Calculations on the reaction TiCl4 → TiCl3* + Cl* (dissociative adsorption) on bare TiN(100) (1.16 nm² cell) with rev-vdW-DF2//r2SCAN+rVV10 (remark: r2SCAN+rVV10 missed its lab check on barriers; a structure isn't fully relaxed) yield a barrier height referenced to the adsorbed state of 1.22 eV, a ΔE‡ measured from the infinitely separated reactants of -2.62 eV and a reverse barrier height E_b,rev of 0.16 eV.
With r2SCAN+rVV10, we obtain for the reaction WCl4* → WCl3* + Cl* (further dissociation; following WCl5 → WCl4* + Cl*; the grafted W is bonded to four Al of the surface) on bare Al(111) (1.10 nm² cell) (remark: not checked against measurements; a lower path may exist; the saddle may be that of another motion) a reaction barrier of 0.62 eV and a reverse barrier height E_b,rev of 0.02 eV.
With RPBE//r2SCAN+rVV10, we obtain for the reaction CH3* + H* → CH4(g) (recombinative desorption) at neighbouring atoms of two dimers in one row (Ge-CH3 and Ge-H) on otherwise adsorbate-free Ge(001)-(2×1) (2.56 nm² supercell) (remark: r2SCAN+rVV10 missed its lab check on barriers) a reaction barrier of 2.57 eV and a reverse barrier from the adsorbed products of 2.27 eV.
With HSE06-D3(BJ)//r2SCAN+rVV10 with a CCSD(T) cluster correction, we obtain for the etch step (*NH)SiF2(CH3) + HF(g) + NH3(g) → *NH2 + NH3(g) + SiF3(CH3)(g) (HF breaking the last Si-N back bond, with NH3 as the proton's relay) on α-cristobalite SiO2(101) at a single-silanol coverage of 4.9 groups/nm² (cell area 1.63 nm²) (remark: r2SCAN+rVV10 missed its lab check on barriers; a lower path may exist; a proton is already shared or passed in the adsorbed state) an E_act (adsorbed reactants → TS) of 0.58 eV.
With HSE06-D3(BJ)//r2SCAN+rVV10, we obtain for the reaction H2O(g) + C2H5* → OH* + C2H6(g) (exchange with a surface group; the molecule's H atom bonds to the surface group's C atom, and the rest of the molecule stays on the surface) at a surface Ga atom on otherwise bare GaN(11-20) (H* on an N next to the site, 1.14 nm² cell) (remark: not checked against measurements) a barrier height referenced to the adsorbed state of 1.39 eV, a ΔE‡ measured from the infinitely separated reactants of -0.10 eV and a reverse barrier from the adsorbed products of 0.51 eV.
With HSE06-D3(BJ)//r2SCAN+rVV10, we obtain for the etch step (*Ge)2(*GeH)Si(OH) + H2O(g) + H2O(g) → (*Ge)2Si(OH)2 + *GeH2 + H2O(g) (H2O breaking the Si-Ge dimer bond, with a second H2O as the proton's relay) on Si0.5Ge0.5(100), with OH on each dimer's Si and H on its Ge, on alternate sides of the row (at the Si that starts bonded to O at 1.66, Ge at 2.39, Ge at 2.39 and Ge at 2.46 Å, whose 2.46 Å bond breaks, 1.22 nm² cell) (remark: r2SCAN+rVV10 missed its lab check on barriers; a higher saddle may lie on the way; one random arrangement of the alloy) an E_act (adsorbed reactants → TS) of 1.16 eV, a transition-state energy minus the sum of the isolated reactant energies of -0.10 eV and a reverse barrier from the adsorbed products of 1.08 eV.
Calculations on the etch step (*N)2(*NH)SiF + HF(g) + H2O(g) → (*N)2SiF2···*NH2 + H2O(g) (HF adding across the Si-N back bond (to *NH), with H2O as the proton's relay; biaxially strained by +4%) on β-Si3N4(0001) surface with 6.0 NH2 groups and 6.0 NH groups per nm² (cell area 1.62 nm²) with HSE06-D3(BJ)//r2SCAN+rVV10 with a ωB97M-V cluster correction (remark: r2SCAN+rVV10 missed its lab check on barriers; the saddle covers only part of the step) yield an E_act (adsorbed reactants → TS) of 1.49 eV and an effective activation energy E_a,eff (largest rise from any state to any subsequent state, desorption included) of 1.49 eV.
With HSE06-D3(BJ)//r2SCAN+rVV10, we obtain for the etch step (*Ge)(*Si)(*SiCl)SiCl + Cl(g) → (*Si)(*SiCl)SiCl2 + *Ge• (Cl• breaking the Si-Ge back bond, from the Si side; Ge in place of one of the site's Si neighbours) on Si(100)-(2×1):Cl with one Cl on each dimer atom (1.18 nm² supercell) (remark: this method missed its lab check on barriers; its electronic state is in doubt; other bonds change too; semilocal DFT tends to lower or remove radicals' barriers; the etchant has already bound at the start; the path was followed in a higher electronic state; the saddle may be that of another motion) an energy barrier referenced to an intermediate of 0.51 eV and a maximum energy climb along the reaction path, from any state to a later one of 0.51 eV.
Calculations on the reaction Al(CH3)3(g) + NH2* → NH(Al(CH3)2)* + CH4(g) (exchange with a surface group; the two bonds swap partners) at a surface Al atom on otherwise bare AlN(10-10) (H* on an N next to the site, 1.23 nm² cell) with r2SCAN+rVV10 (remark: not checked against measurements) yield a barrier height referenced to the adsorbed state of 1.69 eV, a ΔE‡ measured from the infinitely separated reactants of -0.69 eV and a reverse barrier from the adsorbed products of 2.19 eV.
Calculations on the etch step *Zn + *OH + HF(g) + NH3(g) → *Zn-F + H2O(g) + NH3(g) (HF turning OH into H2O, with NH3 as the proton's relay) on hydroxylated wz-ZnO(0001) with 5.6 bridging OH per nm² (cell area 1.08 nm²) with HSE06-D3(BJ)//r2SCAN+rVV10 (remark: not checked against measurements; a higher saddle may lie on the way; a lower path may exist; the polar slab has an unscreened field; the saddle covers only a later part of the step) yield an activation energy relative to the start of the reaction path of -0.01 eV and a transition-state energy minus the sum of the isolated reactant energies of -1.89 eV.
Calculations on the reaction H* + H* → H2(g) (recombinative desorption) at a threefold atom at the trench's edge and the dimer atom that it bears (In-H and As-H) on otherwise clean InAs(001)-β2(2×4) (2.96 nm² cell) with r2SCAN+rVV10 (remark: this method missed its lab check on barriers) yield a reaction barrier of 1.47 eV and a reverse barrier from the adsorbed products of 1.49 eV.
Calculations on the reaction Sb(CH3)3(g) → Sb(CH3)2* + CH3* (dissociative adsorption; Sb(CH3)2 goes to the P atom and CH3 to the In atom) at two bonded surface atoms (bare In and bare P) on clean (2×2)-reconstructed InP(111)A surface (1.80 nm² supercell) with HSE06-D3(BJ)//r2SCAN+rVV10 (remark: r2SCAN+rVV10 missed its lab check on barriers; a higher saddle may lie on the way; a spin crossing wasn't calculated; its electronic state is in doubt; the path was followed in a higher electronic state) yield a barrier height referenced to the adsorbed state of 1.82 eV, a ΔE‡ measured from the infinitely separated reactants of 0.86 eV and a reverse barrier relative to an intermediate state of 1.59 eV.
Calculations on the ligand transfer Cl* + Sn(acac)2 → acac* + SnCl(acac), which hands acac to a top La atom (originally bonded to 8 Cl) on LaCl3(10-10) (1.96 nm² cell) with HSE06-D3(BJ)//r2SCAN+rVV10 (remark: r2SCAN+rVV10 missed its lab check on barriers) yield an energy barrier referenced to an intermediate of 0.28 eV, a relative energy of the transition state, with the separated reactants as zero of -1.27 eV and a reverse barrier from the adsorbed products of 0.53 eV.
Calculations on the etch step *Zr + *OH + HF(g) + HF(g) → *Zr-F + HF(g) + H2O(g) (HF turning OH into H2O, with a second HF as the proton's relay) on hydroxylated m-ZrO2(-111), 2.3 terminal OH, 2.3 bridging OH and 2.3 H2O nm⁻² (cell area 1.33 nm²) with RPBE//r2SCAN+rVV10 (remark: not checked against measurements; a higher saddle may lie on the way; a lower path may exist; the saddle covers only a later part of the step) yield an activation energy relative to the start of the reaction path of 0.35 eV, a transition-state energy minus the sum of the isolated reactant energies of -0.78 eV and an effective activation energy E_a,eff (largest rise from any state to any subsequent state, desorption included) of 0.56 eV.
With HSE06-D3(BJ)//r2SCAN+rVV10, we obtain for the ligand transfer O* + Hacac → O-H* + acac*, which hands acac to a top La atom (originally bonded to 6 O) on clean (0001)-oriented surface of La2O3 in the hexagonal phase (1.20 nm² supercell) (remark: not checked against measurements) an E(TS) − E(adsorbed state) of 0.01 eV, a relative energy of the transition state, with the separated reactants as zero of -1.19 eV, a transition-state energy relative to the final state, E_TS − E_FS of 0.86 eV and a maximum energy climb along the reaction path, from any state to a later one of 0.01 eV.
Calculations on the reaction As-As + HCl → As-Cl + H-As of one molecule with one As-As bond in As2Se3 in the amorphous state (reaction at the bond whose TS lies lowest of those examined) with r2SCAN on r2SCAN+rVV10 geometries (remark: barely checked against measurements; a learned potential made the glass; probably about 0.2 eV too low, to judge by coupled cluster on molecules; a higher saddle may lie on the way) yield an E_TS − E(lowest state of the molecule beside the bond) of 1.00 eV.